First-principles data

Q: What does rev-vdW-DF2 give for the W_Rh substitutional defect in the outermost plane of the stepped Rh(211) facet?
A: The perpendicular height of tungsten measured from the outermost atoms of the clean surface is -0.08 Å, the off-center displacement of W is 0.09 Å, the distance between W and the closest Rh atom is 2.49 Å, the AIM atomic charge q_W is 0.86 e and the maximum atomic displacement d_max in the host is 0.13 Å.

Q: What does ωB97X-D3(BJ) give for gaseous Ti(OiPr) (name: isopropoxotitanium) (remark: a ground state's spin is unsure)?
A: The zero-point energy correction is 2.664 eV.

Task: estimate the HSE result for polar orthorhombic (Pca21) Hf0.5Zr0.5O2 with Y on 18.8% of the cation sites and compensating vacancies on 4.69% of the O sites (stress-free, one quasi-random Hf13Zr13Y6O61 cell, single domain, axis 1 the long one and 3 along the polarization as counted from fluorite) (remark: not checked against measurements; the polar phase is strongly distorted; a more distorted form of the stress-free polar phase is lower; functionals disagree widely).
Answer: piezoelectric stress coefficient e33 -0.50 C/m²

Task: estimate the HSE result for Cu_Pt in free-standing monolayer 1T-PtSe2 (remark: such sites, shapes and spins missed their lab check).
Answer: Cu–Se bond length to the nearest neighbor (q = -1) 2.53 Å, Bader charge of the Cu atom in charge state -1 0.58 e, N_↑ − N_↓ (q = -2) 1 Bohr magnetons, Cu–Se bond length to the nearest neighbor (q = -2) 2.49 Å and Bader charge of the Cu atom in charge state -2 0.60 e

Task: estimate the ωB97M(2) with measured sublimation enthalpies and rev-vdW-DF2's formation energy of the solid result for the reaction TiF4(g) + 3/2 Si2Cl6(g) + 9/2 H2(g) → TiSi2(s) + SiF4(g) + 9 HCl(g) (remark: the same calculation in ωB97M-V missed its lab check).
Answer: ΔH(298 K) of reaction 4.57 eV

Task: estimate the GGA-PBEsol result for wz-AlN with a cation-site In concentration of 16.7% ((0001) film, -1% biaxial strain, one Al40In8N48 SQS) (remark: not checked against measurements).
Answer: open-circuit longitudinal sound velocity along the c axis 9.51 km s⁻¹

Task: estimate the rev-vdW-DF2 result for CH3NC(CH2)NCH2(ads) → CH3NC(CH2)NCH(ads) + H(ads) on the Ru(10-11) surface.
Answer: breaking C-H bond distance at the TS 1.66 Å, TS imaginary mode frequency with a frozen slab (absolute value) 814 1/cm, Bader charge on the adsorbate in the transition state (net) -1.02 e and ΔZPE‡ (forward) -0.16 eV

Q: What does optB86b-vdW on r2SCAN geometries give for Ru solute in MoC (P-6m2) (rich limits from the elemental reference phases or the onset of spontaneous vacancy formation, neglecting secondary compound phases) (remark: not checked against measurements)?
A: The activation energy for interstitial diffusion at equilibrium under Mo-rich conditions, referenced to the most stable site is 9.04 eV and the activation energy for interstitial diffusion at equilibrium under C-rich conditions, referenced to the most stable site is 9.49 eV.

Q: What does r²SCAN give for a Ga atom (bonded to 4 O; 3.85 Å from the defect) at an O vacancy (charge 0; the missing O was bonded to 1 In and 2 Ga; nearest metals Ga at 1.5 Å, Ga at 1.6 Å, In at 2.7 Å, Zn at 3.3 Å and In at 3.5 Å) in In-Ga-Zn oxide (amorphous, 1:3:2 metal atomic ratio) (remark: not checked against measurements; a learned potential made the glass; with the core hole its sign may differ)?
A: The initial-state Ga 1s core-level shift (CLS) from the mean Ga binding energy in the defect-free film is 0.08 eV and the initial-state ΔBE(Ga 1s) vs. the same atom without the defect is -0.06 eV.

Task: estimate the r2SCAN+rVV10 on rev-vdW-DF2 geometries result for an ordered monolayer of the thiol C6H6S (R-SH → RS* + H*, R = phenyl, H* on a surface anion) on unmodified Cu2O (111) surface (Γ = 4.84 molecules nm⁻², 3/cell) (remark: not checked against measurements; a non-stoichiometric surface may be more stable; the molecules pull a cation off the surface, and may etch it).
Answer: reaction energy per molecule relative to the uncoated surface and gas-phase molecules (negative = favorable) -2.07 eV

Task: estimate the HSE06 on r2SCAN+rVV10 geometries result for a free-standing (010) film of 8 cation layers cut from monoclinic (P21/c) Hf0.5Zr0.5O2 (Hf and Zr in alternate planes, bare) (remark: this method missed its lab check; the k-mesh can miss a band edge).
Answer: IE from the bulk valence band edge (higher-E_vac face) 8.92 eV and ionisation energy from the bulk band edge (face with the lower vacuum level) 8.88 eV

Q: What does HSE give for the V_{Ge}–F_{i} center in zinc-blende SiGe (an ordered alloy, charge -1, spin 1, about Cs symmetry, nucleus: Si with 4 Ge at 2.40 to 2.41 Å, 2.41 Å from the atom with the most spin, mean of 2 alike) (remark: the isotropic part lacks core polarization)?
A: The smallest-magnitude principal value of the ²⁹Si hyperfine tensor is -7.26 MHz, the ²⁹Si principal hyperfine coupling constant (intermediate in magnitude) is -8.23 MHz and the ²⁹Si HF tensor principal value Aii (largest in magnitude) is -15.5 MHz.

Q: What does rev-vdW-DF2 give for the band of the antisymmetric C-H stretch of CH3 bonded to N (the higher in wavenumber of 2 such; one mode per cell) at the reacting site after the step O-Hf(C5H5)(NMe2)2* → O-HfH(C5H5)(NMe2)* + MeN=CH2 (earlier: HfCp(NMe2)3 binds at O-H and loses NMe2 as HNMe2) on (101)-oriented alpha-cristobalite SiO2 with 4.9 Q3 Si-OH surface sites per nm² (1.6 nm² per periodic cell) (remark: the product may have lower forms)?
A: The average length of the bonds undergoing the stretching vibration is 1.099 Å.

Task: estimate the a collision-limit estimate on ωB97M(2)//PBE0-D3(BJ) result for the gas-phase reaction CoCl3 → CoCl2 + Cl (remark: not checked against measurements).
Answer: log10 of the upper-bound first-order rate constant (s⁻¹) in the high-pressure limit at 200 °C -5.0, log10 of the upper-bound first-order rate constant (s⁻¹) in the high-pressure limit at 300 °C -1.4 and log10 of the upper-bound first-order rate constant (s⁻¹) in the high-pressure limit at 400 °C 1.1

Q: What does r2SCAN+rVV10//rev-vdW-DF2 give for an adlayer of CoCp on Co/Si-terminated CoSi2(110) (slab cell with a surface area of 1.21 nm²) (remark: not checked against measurements; the program warned about an electronic state)?
A: The average formation energy per adsorbed species at 4.9 per square nanometre, referred to solid cobalt and the gases CH4 and H2 is 6.32 eV.

Task: estimate the B2GP-PLYP-D3(BJ)//ωB97X-D3(BJ) result for the Cl⁻ + TaClBr⁺ ion-pair channel of gas-phase TaCl2Br under electron impact (remark: not checked against measurements; a ground state's spin is unsure).
Answer: thermochemical reaction threshold ΔE(0 K) 8.85 eV